Ga4Mg4Sr3 [Immm]; r2SCAN; ħω_p: 4.01 eV; √⟨v_F²⟩: 5.92 ×10⁵ m/s; ρ·λ: 19.3 ×10⁻¹⁶ Ω m²; minimum plasma energy ħω_p: 2.27 eV; maximum plasma frequency: 5.50 eV; ρ_0λ along the best axis: 11.5 ×10⁻¹⁶ Ω m²